DFT results

Task: estimate the HISS+SOC result for the ordered In₀.₅Al₀.₅P₀.₅Sb₀.₅ (010) surface in #9 (slab thickness = 12.7 Å).
Answer: E_vac − E_CBM 3.9 eV

Q: What does vdW-DF-cx give for PbLiNaK₂O₄ in #8 (remark: doubtful)?
A: The orientationally averaged effective hole mass (harmonic average) is 3.590 m_0.